First-principles data

crystal; symmetry; system; theory; result
B2 ruthenium monosilicide; -; lithium replacing ruthenium, 1 in 16; HSE06; average DOS within approximately ±0.4 eV of the Fermi level 0.157 states/eV per atom
RuPdGaAl; F-43m, no. 216; -; HSE06; average DOS within approximately ±0.4 eV of the Fermi level 0.279 states/eV per atom
Fr3As; P6_3/mmc, no. 194; neutral vacant arsenic site, 24-atom cell; r2SCAN; average DOS within approximately ±0.4 eV of the Fermi level 0.385 states/eV per atom
Hf5Ir3; P63/mcm; Zr substituting for Hf (8-fold site), 1 in 20; r2SCAN+SOC; average DOS within approximately ±0.4 eV of the Fermi level 0.815 states/eV per atom
WRh2Al; P4/mmm, no. 123; -; r2SCAN; "average DOS within approximately ±0.4 eV of the Fermi level 0.350 states/eV per atom; Voigt–Reuss–Hill shear modulus 154.1 GPa; polycrystalline Young's modulus (Hill) 386.9 GPa; elastic constant C11 521.0 GPa; elastic constant C12 109.5 GPa; elastic constant C13 178.2 GPa"
Mg4RhCu3; P4/mmm, no. 123; iron replacing rhodium, 1 in 4; AM05; "average DOS within approximately ±0.4 eV of the Fermi level 0.446 states/eV per atom; spin polarisation near the Fermi level -15.85 %; total spin moment per cell 2.521 μB; largest atomic spin magnetic moment 2.408 μB"
Cs2MoBr6; Fm-3m, no. 225; neutral interstitial helium atom, 36-atom cell; PBEsol; "average DOS within approximately ±0.4 eV of the Fermi level 0.405 states/eV per atom; spin polarisation near the Fermi level 99.37 %; total spin moment per cell 8 μB; largest atomic spin magnetic moment 1.535 μB"
YAu2Ga2; I4/mmm, no. 139; neutral yttrium antisite on the gallium site, 25-atom cell; PBEsol; average DOS within approximately ±0.4 eV of the Fermi level 0.415 states/eV per atom
Sc4ZnN3; P6_3/mmc, no. 194; yttrium replacing scandium (6-fold site), 12.5% Y; OFR2; average DOS within approximately ±0.4 eV of the Fermi level 0.399 states/eV per atom
TaIr5Al4; P4/mmm, no. 123; neutral aluminum antisite on the iridium site (8-fold site), 40-atom cell; HSE06; average DOS within approximately ±0.4 eV of the Fermi level 0.180 states/eV per atom
Zn3Ga3Al; R-3; -; PBEsol+D3(BJ); average DOS within approximately ±0.4 eV of the Fermi level 0.294 states/eV per atom
Hf3Mn8Al; P3m1, no. 156; neutral vacant hafnium site (next to 4 Hf and 12 Mn), 36-atom cell; LDA; "average DOS within approximately ±0.4 eV of the Fermi level 1.181 states/eV per atom; largest atomic spin magnetic moment 0.003 μB"
Hf5Te8; C2/m, no. 12; neutral interstitial boron atom, 26-atom cell; r2SCAN; average DOS within approximately ±0.4 eV of the Fermi level 0.431 states/eV per atom
BaNiSb; P213; -; HSEsol; average DOS within approximately ±0.4 eV of the Fermi level 0.506 states/eV per atom
La12AgAl3; P4/mmm; -; HSE06; average DOS within approximately ±0.4 eV of the Fermi level 1.000 states/eV per atom
Sr5In3; Fmmm, no. 69; tin replacing indium (site 1 of 3), 1 in 12; r2SCAN+rVV10; average DOS within approximately ±0.4 eV of the Fermi level 0.928 states/eV per atom
Sc3RuGa2Al3; P-62m, no. 189; -; PBEsol; "average DOS within approximately ±0.4 eV of the Fermi level 0.571 states/eV per atom; Voigt–Reuss–Hill shear modulus 68.24 GPa; polycrystalline Young's modulus (Hill) 168.5 GPa; elastic constant C11 181.1 GPa; elastic constant C12 58.65 GPa; elastic constant C13 73.22 GPa"
Sr2Rh4ZnSn3; P-4m2, no. 115; -; rev-vdW-DF2; average DOS within approximately ±0.4 eV of the Fermi level 0.508 states/eV per atom
Y2Ni4AuAs3; P-4m2, no. 115; neutral vacant nickel site (site 2 of 3), 30-atom cell; BEEF-vdW; average DOS within approximately ±0.4 eV of the Fermi level 0.598 states/eV per atom
Mg2LaAs2; P-3m1, no. 164; -; r2SCAN; average DOS within approximately ±0.4 eV of the Fermi level 0.349 states/eV per atom
Ca4Au3Zn; Pmm2; -; PBEsol; average DOS within approximately ±0.4 eV of the Fermi level 0.579 states/eV per atom
PtPdNi3; C2/m, no. 12; neutral palladium antisite on the nickel site (next to 10 Ni and 2 Pt), 30-atom cell; r2SCAN+rVV10; "average DOS within approximately ±0.4 eV of the Fermi level 1.013 states/eV per atom; spin polarisation near the Fermi level -65.32 %; total spin moment per cell 18.33 μB; largest atomic spin magnetic moment 0.955 μB"
Sc3HfZn4; P4/mmm, no. 123; -; BEEF-vdW; average DOS within approximately ±0.4 eV of the Fermi level 0.830 states/eV per atom
MnAu2Al; P6_3/mmc, no. 194; -; r2SCAN+rVV10; "average DOS within approximately ±0.4 eV of the Fermi level 0.252 states/eV per atom; spin polarisation near the Fermi level -2.47 %; largest atomic spin magnetic moment 4.400 μB"